Relaxed structures from a DFT study of the Ga vacancy at the perfect basal screw dislocation in GaN (P63mc)

They can include metastable forms and reference structures, such as a clean host or a free molecule. Learned potentials proposed many of the starting structures, and made any amorphous part.

The defect in the dipole's cell (Ga287N288, charge +2, net moment 1 μB), relaxed in r2SCAN:
575
Lattice="16.6421 -15.5336 1.5917 16.5744 15.5336 -1.592 0 0 12.7345" pbc="T T T"
N 23.255 7.494 -0.756
Ga 10.365 8.088 -0.614
N 12.204 7.456 -0.464
Ga 21.423 8.109 -0.525
N 21.429 10.054 -0.511
Ga 12.205 10.681 -0.492
N 21.441 4.875 -0.364
Ga 12.217 5.506 -0.397
N 17.734 7.457 -0.395
Ga 15.895 8.097 -0.388
N 15.896 10.045 -0.409
Ga 17.736 10.682 -0.406
N 15.902 4.864 -0.277
Ga 17.735 5.511 -0.273
N 17.729 12.632 -0.347
Ga 15.891 13.269 -0.33
N 12.192 2.266 -0.149
Ga 15.875 2.917 -0.072
N 17.706 2.271 -0.001
N 26.109 2.287 -0.036
Ga 21.346 2.937 0.017
Ga 29.73 2.925 0.015
Ga 24.44 3.14 0.118
N 15.911 -0.317 0.19
Ga 12.227 0.32 0.206
Ga 17.74 0.32 0.211
N 22.994 2.108 0.159
N 3.867 2.269 0.183
Ga 15.92 -2.268 0.332
N 12.241 -2.903 0.391
N 17.759 -2.905 0.38
N 21.41 -0.362 0.37
N 10.417 -0.318 0.382
Ga 10.405 -2.264 0.52
Ga 21.436 -2.293 0.516
Ga 26.11 5.573 0.455
N 10.409 -5.475 0.605
Ga 23.226 0.312 0.628
Ga 7.604 2.902 0.55
N 7.616 4.851 0.611
Ga 23.307 -4.854 0.714
N 23.291 -2.892 0.74
N 24.29 4.917 0.784
Ga 24.211 8.106 0.807
Ga 6.699 -4.851 0.899
N 6.687 -2.896 0.939
N 27.007 -5.491 0.953
Ga 27.003 -2.255 1.049
Ga 9.442 5.491 0.974
N 9.431 7.444 0.962
N 20.497 7.453 1.088
Ga 13.133 8.095 1.132
N 13.133 10.045 1.104
Ga 20.502 10.68 1.099
N 28.837 -2.898 1.176
Ga 4.851 -2.277 1.15
N 26.993 -0.295 1.152
N 13.145 4.863 1.22
Ga 20.505 5.507 1.233
N 14.972 7.457 1.205
Ga 18.659 8.095 1.187
N 18.662 10.043 1.177
Ga 14.974 10.68 1.183
N 14.967 12.631 1.25
Ga 6.641 0.343 1.295
Ga 28.836 0.326 1.329
N 9.386 2.248 1.255
N 18.669 4.862 1.325
Ga 14.979 5.509 1.298
Ga 18.657 13.265 1.251
N 4.836 -0.325 1.363
N 32.527 -0.313 1.395
Ga 1.146 0.326 1.437
Ga 13.123 2.917 1.433
N 14.951 2.272 1.527
N 14.992 -13.258 1.622
N 28.836 2.274 1.603
Ga 18.626 2.915 1.58
Ga 27.042 2.959 1.631
Ga 18.69 -12.614 1.708
N 20.438 2.26 1.665
Ga 15.028 -10.026 1.844
N 13.161 -0.316 1.812
N 18.657 -0.327 1.833
Ga 14.985 0.322 1.764
Ga 4.798 2.923 1.814
N 13.193 -10.665 1.859
N 18.71 -10.663 1.876
N 15.002 -2.903 1.933
Ga 20.486 0.312 1.914
Ga 20.542 -10.022 1.986
N 15.015 -8.076 1.954
Ga 13.179 -7.432 1.996
Ga 18.697 -7.443 2.002
N 13.172 -5.485 2.045
N 18.693 -5.494 2.019
Ga 15.01 -4.853 1.988
Ga 13.163 -2.265 1.961
Ga 18.676 -2.277 1.973
Ga 9.434 0.315 1.966
N 6.591 2.237 2.013
N 27.033 4.885 1.998
N 20.538 -8.073 2.105
N 9.487 -8.033 2.14
Ga 20.531 -4.871 2.116
N 9.46 -2.894 2.148
N 20.512 -2.926 2.1
Ga 9.474 -4.843 2.213
Ga 6.666 5.487 2.193
Ga 24.237 -7.45 2.322
N 24.24 -5.492 2.319
Ga 24.226 -2.243 2.348
N 24.218 -0.274 2.293
Ga 23.285 5.495 2.434
N 23.278 7.439 2.414
N 7.638 -5.48 2.47
Ga 26.076 -4.85 2.531
Ga 7.632 -2.261 2.523
N 26.06 -2.891 2.61
N 10.387 4.852 2.605
Ga 10.364 8.086 2.565
N 3.919 -2.904 2.744
N 7.678 -0.316 2.742
Ga 26.041 0.332 2.748
N 12.204 7.455 2.717
Ga 21.439 8.085 2.652
N 21.437 10.034 2.671
Ga 12.207 10.676 2.69
Ga 29.772 -2.265 2.788
Ga 10.369 2.91 2.844
N 21.474 4.835 2.814
Ga 12.216 5.506 2.784
N 17.738 7.454 2.789
Ga 15.898 8.094 2.794
N 15.899 10.043 2.773
Ga 17.741 10.677 2.777
N 17.735 12.627 2.836
N 29.769 -0.313 2.91
N 15.905 4.865 2.906
Ga 17.742 5.509 2.906
Ga 15.898 13.264 2.853
N 2.076 -0.318 3.004
Ga 3.902 0.333 3.001
Ga 31.608 0.323 3.002
N 12.19 2.265 3.03
Ga 15.867 2.918 3.105
Ga 15.927 -12.617 3.237
N 17.691 2.267 3.177
N 26.114 2.284 3.202
Ga 21.382 2.892 3.237
Ga 29.768 2.923 3.219
N 17.758 -13.26 3.267
N 15.947 -10.668 3.424
N 15.906 -0.319 3.377
Ga 12.226 0.319 3.388
Ga 17.733 0.318 3.396
N 3.868 2.27 3.361
Ga 12.291 -10.009 3.48
Ga 17.782 -10.026 3.47
Ga 15.917 -2.269 3.516
N 21.471 -10.659 3.578
N 12.257 -8.063 3.594
N 17.774 -8.078 3.583
Ga 15.936 -7.439 3.551
N 15.931 -5.49 3.581
Ga 17.768 -4.858 3.603
Ga 12.25 -4.848 3.644
N 12.242 -2.903 3.574
N 17.756 -2.908 3.567
N 21.404 -0.363 3.556
N 10.416 -0.32 3.566
Ga 26.136 5.57 3.647
Ga 10.425 -7.407 3.722
Ga 21.468 -7.445 3.714
N 21.47 -5.49 3.724
Ga 10.404 -2.267 3.706
Ga 21.433 -2.294 3.696
Ga 7.603 2.901 3.733
Ga 24.47 3.069 3.654
N 10.411 -5.469 3.792
N 7.616 4.851 3.795
N 23.305 -8.092 3.89
Ga 23.307 -4.852 3.894
N 23.291 -2.889 3.924
Ga 23.217 0.298 3.853
N 22.97 2.152 3.93
N 24.317 4.919 3.982
Ga 24.212 8.063 4.001
N 27.008 -5.494 4.131
Ga 6.701 -4.854 4.089
N 6.687 -2.9 4.126
N 9.432 7.442 4.144
Ga 27.01 -2.261 4.23
Ga 9.442 5.49 4.157
Ga 4.851 -2.277 4.337
N 27.007 -0.303 4.334
N 20.51 7.432 4.268
Ga 13.133 8.092 4.314
N 13.135 10.041 4.286
Ga 20.509 10.667 4.282
N 28.842 -2.906 4.358
N 9.386 2.248 4.439
N 13.141 4.862 4.4
Ga 20.524 5.489 4.404
N 14.971 7.457 4.386
Ga 18.668 8.087 4.368
N 18.668 10.035 4.36
Ga 14.977 10.676 4.365
N 14.976 12.624 4.431
Ga 18.66 13.261 4.436
N 4.835 -0.325 4.547
Ga 6.64 0.343 4.479
Ga 28.849 0.319 4.512
N 18.677 4.862 4.508
Ga 14.974 5.51 4.476
N 32.54 -0.32 4.575
Ga 1.156 0.324 4.619
Ga 13.113 2.917 4.612
N 14.937 2.271 4.703
N 15.016 -13.262 4.814
N 28.854 2.27 4.8
Ga 18.581 2.918 4.758
Ga 18.69 -12.613 4.881
Ga 14.978 0.322 4.947
N 20.383 2.254 4.862
Ga 27.055 2.951 4.877
Ga 15.036 -10.024 5.03
N 13.156 -0.318 4.996
N 18.656 -0.33 5.024
Ga 4.796 2.922 4.997
N 13.201 -10.666 5.051
N 18.708 -10.663 5.055
N 15.018 -8.075 5.14
N 14.999 -2.905 5.118
Ga 13.161 -2.266 5.146
Ga 9.434 0.315 5.149
Ga 20.478 0.318 5.088
Ga 20.541 -10.023 5.167
Ga 13.183 -7.43 5.184
Ga 18.697 -7.441 5.184
N 13.172 -5.485 5.23
N 18.695 -5.491 5.203
Ga 15.01 -4.854 5.173
Ga 18.671 -2.278 5.158
N 6.59 2.237 5.195
N 27.042 4.878 5.197
N 20.538 -8.074 5.288
N 9.497 -8.041 5.326
Ga 20.532 -4.866 5.302
N 9.457 -2.904 5.335
N 20.515 -2.911 5.292
Ga 9.469 -4.855 5.403
Ga 6.665 5.487 5.377
Ga 24.237 -7.452 5.504
N 24.241 -5.493 5.501
Ga 24.248 -2.281 5.526
N 24.258 -0.292 5.497
N 23.289 7.369 5.615
N 7.635 -5.513 5.654
Ga 26.082 -4.864 5.713
Ga 7.633 -2.262 5.708
Ga 23.333 5.396 5.684
Ga 10.367 8.079 5.749
N 26.074 -2.908 5.791
N 10.387 4.852 5.79
Ga 21.454 8.061 5.836
N 3.922 -2.914 5.928
N 7.677 -0.317 5.925
Ga 26.088 0.332 5.939
N 12.207 7.453 5.901
N 21.444 10.016 5.853
Ga 12.213 10.669 5.874
Ga 29.783 -2.277 5.968
Ga 10.368 2.91 6.028
N 21.481 4.818 6.02
Ga 12.217 5.504 5.968
N 17.733 7.457 5.966
Ga 15.894 8.095 5.975
N 15.898 10.042 5.957
Ga 17.74 10.675 5.958
N 17.734 12.625 6.02
Ga 15.897 13.261 6.039
N 29.793 -0.327 6.083
N 15.895 4.867 6.084
Ga 17.729 5.516 6.08
N 2.078 -0.322 6.19
Ga 3.903 0.332 6.186
Ga 31.627 0.317 6.181
N 12.189 2.266 6.216
N 17.647 2.265 6.348
Ga 15.837 2.921 6.285
N 17.782 -13.264 6.448
Ga 15.962 -12.615 6.415
N 26.116 2.261 6.416
Ga 21.266 2.933 6.413
Ga 29.838 2.923 6.381
N 3.87 2.269 6.548
N 15.958 -10.667 6.607
N 15.897 -0.322 6.56
Ga 12.224 0.319 6.573
Ga 17.719 0.32 6.576
Ga 12.301 -10.01 6.674
Ga 17.79 -10.024 6.653
Ga 15.94 -7.438 6.735
Ga 15.913 -2.271 6.7
N 10.414 -0.322 6.749
N 21.47 -10.66 6.76
N 12.26 -8.066 6.781
N 17.779 -8.075 6.767
N 15.932 -5.489 6.765
Ga 12.248 -4.851 6.829
Ga 17.768 -4.858 6.787
N 12.24 -2.906 6.759
N 17.754 -2.908 6.752
N 21.453 -0.307 6.752
Ga 10.422 -7.423 6.919
Ga 21.467 -7.446 6.898
N 21.469 -5.489 6.908
Ga 10.402 -2.269 6.889
Ga 21.44 -2.293 6.882
Ga 7.602 2.901 6.917
Ga 26.126 5.524 6.853
N 10.409 -5.482 6.98
N 7.616 4.851 6.978
N 23.305 -8.092 7.073
Ga 23.307 -4.863 7.076
N 23.295 -2.895 7.106
Ga 23.315 0.088 7.083
Ga 24.205 8.064 7.185
N 27.014 -5.503 7.314
Ga 6.703 -4.86 7.27
N 6.688 -2.905 7.308
N 24.303 4.785 7.275
Ga 9.442 5.489 7.343
N 9.433 7.442 7.33
Ga 27.023 -2.281 7.412
N 20.495 7.447 7.444
N 28.856 -2.915 7.541
Ga 4.852 -2.28 7.519
N 27.047 -0.336 7.509
Ga 13.132 8.091 7.501
Ga 18.656 8.094 7.548
N 13.133 10.041 7.476
N 18.663 10.04 7.544
Ga 20.507 10.667 7.46
N 9.386 2.248 7.623
N 13.141 4.862 7.586
Ga 20.489 5.519 7.595
N 14.971 7.458 7.571
Ga 14.975 10.676 7.55
N 14.973 12.624 7.619
Ga 18.658 13.26 7.619
N 4.836 -0.327 7.731
Ga 6.641 0.343 7.663
Ga 28.886 0.285 7.69
Ga 24.828 2.976 7.683
N 18.65 4.87 7.68
Ga 14.974 5.51 7.662
N 32.538 -0.322 7.767
Ga 1.155 0.322 7.806
N 23.041 2.074 7.797
Ga 13.113 2.918 7.802
N 14.937 2.273 7.897
Ga 18.528 2.929 7.917
N 15.066 -13.269 7.988
N 29.001 2.23 7.964
N 20.318 2.267 7.978
Ga 27.281 2.927 8.018
Ga 18.693 -12.615 8.07
Ga 14.976 0.323 8.133
N 13.218 -10.668 8.236
N 18.71 -10.664 8.24
Ga 15.049 -10.021 8.216
N 13.155 -0.318 8.181
N 18.652 -0.328 8.198
Ga 4.796 2.922 8.183
N 15.023 -8.074 8.324
N 14.999 -2.904 8.303
Ga 13.159 -2.267 8.33
Ga 18.669 -2.278 8.342
Ga 9.434 0.315 8.333
Ga 20.46 0.325 8.278
Ga 20.542 -10.024 8.351
Ga 13.188 -7.428 8.368
Ga 18.699 -7.439 8.369
N 13.174 -5.484 8.413
N 18.697 -5.487 8.387
Ga 15.011 -4.852 8.357
N 6.59 2.236 8.38
N 27.073 4.856 8.383
N 9.483 -8.078 8.515
N 20.538 -8.075 8.471
Ga 20.534 -4.861 8.487
N 9.458 -2.904 8.518
N 20.519 -2.899 8.472
Ga 9.47 -4.854 8.587
Ga 6.666 5.487 8.562
Ga 24.237 -7.454 8.689
N 24.243 -5.493 8.686
Ga 24.266 -2.341 8.733
N 24.299 -0.4 8.682
N 7.637 -5.512 8.834
N 23.257 7.422 8.784
Ga 26.093 -4.88 8.901
Ga 7.633 -2.262 8.89
Ga 23.28 5.451 8.912
Ga 10.367 8.078 8.938
N 26.094 -2.932 8.977
N 10.387 4.852 8.975
Ga 21.434 8.084 9.018
N 21.434 10.034 9.038
N 3.921 -2.914 9.108
N 7.678 -0.317 9.108
Ga 26.096 0.34 9.072
N 22.83 2.032 9.054
N 12.207 7.452 9.087
N 15.896 10.044 9.143
Ga 12.206 10.675 9.061
Ga 17.737 10.68 9.143
Ga 29.779 -2.279 9.161
Ga 10.369 2.91 9.214
N 21.407 4.871 9.189
Ga 12.218 5.504 9.154
N 17.733 7.46 9.153
Ga 15.893 8.097 9.162
N 17.731 12.628 9.204
Ga 15.894 13.264 9.225
N 29.784 -0.33 9.291
N 25.999 2.289 9.303
N 15.896 4.866 9.27
Ga 17.729 5.517 9.272
N 2.077 -0.322 9.377
Ga 3.902 0.332 9.37
Ga 31.618 0.315 9.375
N 12.19 2.267 9.404
N 17.674 2.272 9.547
Ga 15.851 2.92 9.48
Ga 21.173 2.994 9.541
N 17.781 -13.266 9.639
Ga 15.96 -12.619 9.615
Ga 29.823 2.924 9.614
N 15.904 -0.318 9.743
N 3.869 2.269 9.733
N 15.96 -10.669 9.796
Ga 17.792 -10.025 9.839
Ga 12.225 0.32 9.758
Ga 17.728 0.323 9.764
N 21.471 -10.66 9.945
Ga 12.311 -9.998 9.861
Ga 15.942 -7.436 9.921
N 15.934 -5.487 9.949
N 12.24 -2.907 9.943
N 17.756 -2.904 9.936
Ga 15.915 -2.268 9.884
N 10.415 -0.32 9.933
N 21.459 -0.3 9.916
N 12.262 -8.059 9.962
N 17.78 -8.076 9.95
Ga 12.246 -4.854 10.012
Ga 17.769 -4.855 9.973
Ga 26.011 5.504 10.041
Ga 10.416 -7.434 10.103
Ga 21.466 -7.449 10.081
N 21.468 -5.495 10.088
Ga 10.404 -2.267 10.072
Ga 21.453 -2.283 10.067
Ga 7.603 2.902 10.102
N 10.409 -5.487 10.159
Ga 23.315 0.229 10.189
N 7.616 4.851 10.163
N 23.306 -8.092 10.258
Ga 23.305 -4.872 10.269
N 23.291 -2.912 10.298
Ga 6.699 -4.857 10.45
N 24.226 4.889 10.438
Ga 24.203 8.083 10.352
N 27.012 -5.504 10.508
N 6.687 -2.901 10.489
Ga 9.443 5.489 10.528
N 9.432 7.441 10.516
Ga 27.009 -2.255 10.595
N 20.492 7.465 10.636
Ga 20.5 10.679 10.644
N 28.839 -2.905 10.73
Ga 4.851 -2.278 10.7
N 27.001 -0.287 10.691
Ga 13.132 8.094 10.685
Ga 18.653 8.101 10.736
N 13.131 10.044 10.659
N 18.659 10.046 10.728
Ga 14.972 10.681 10.735
Ga 6.641 0.343 10.846
N 9.386 2.248 10.808
N 13.144 4.862 10.771
Ga 14.977 5.51 10.85
Ga 20.481 5.533 10.801
N 14.971 7.458 10.756
N 14.962 12.632 10.802
Ga 18.656 13.265 10.803
N 4.836 -0.326 10.914
Ga 28.838 0.334 10.871
N 18.653 4.867 10.872
N 32.534 -0.32 10.956
Ga 1.151 0.323 10.992
Ga 13.12 2.918 10.988
N 14.947 2.273 11.085
N 28.779 2.286 11.112
Ga 18.592 2.922 11.121
Ga 26.924 2.954 11.063
N 15.053 -13.27 11.194
N 20.424 2.276 11.169
Ga 18.692 -12.615 11.259
Ga 14.981 0.323 11.317
N 13.221 -10.666 11.422
N 18.71 -10.664 11.427
Ga 15.049 -10.02 11.403
N 13.159 -0.317 11.364
N 18.673 -0.317 11.375
Ga 4.796 2.922 11.368
Ga 20.542 -10.024 11.537
N 15.022 -8.073 11.508
Ga 15.01 -4.852 11.541
N 15 -2.903 11.486
Ga 13.161 -2.266 11.513
Ga 18.679 -2.27 11.522
Ga 9.434 0.316 11.517
Ga 20.502 0.327 11.475
N 27.02 4.869 11.546
Ga 13.185 -7.43 11.555
Ga 18.699 -7.441 11.554
N 13.174 -5.484 11.598
N 18.696 -5.49 11.57
N 20.519 -2.911 11.642
N 6.59 2.237 11.564
N 9.475 -8.065 11.69
N 20.538 -8.076 11.655
Ga 20.534 -4.864 11.666
N 9.459 -2.898 11.7
Ga 6.666 5.487 11.746
Ga 9.47 -4.849 11.764
N 24.247 -0.31 11.825
Ga 24.238 -7.453 11.876
N 24.243 -5.495 11.873
Ga 24.237 -2.278 11.903
N 7.636 -5.493 12.015
Ga 23.262 5.549 11.972
Ga 26.082 -4.857 12.082
Ga 7.633 -2.261 12.073
N 26.071 -2.897 12.158
N 10.389 4.851 12.158
N 3.918 -2.905 12.292
Ga 29.768 -2.261 12.339
N 7.679 -0.316 12.292
Ga 26.057 0.338 12.288
Ga 10.371 2.91 12.398
N 29.759 -0.305 12.46
N 2.076 -0.319 12.56
Ga 3.901 0.333 12.554
Ga 31.6 0.326 12.552
N 17.775 -13.264 12.827
Ga 15.953 -12.617 12.807
N 15.959 -10.668 12.982
Ga 12.27 -10.019 13.024
Ga 17.789 -10.025 13.025
N 21.47 -10.66 13.13
N 12.252 -8.069 13.141
N 17.778 -8.077 13.134
Ga 15.94 -7.437 13.105
N 15.933 -5.488 13.133
Ga 17.77 -4.856 13.154
Ga 12.247 -4.849 13.195
Ga 10.415 -7.419 13.263
Ga 21.468 -7.446 13.264
N 21.471 -5.491 13.27
N 23.305 -8.093 13.442
